NV⁻ in strained 3C-SiC (back-site Sn, ε = (+2, +0.6, 0)%) by PBE spin-spin tensor => ZFS parameter D 1372 MHz, transverse zero-field splitting E 79.2 MHz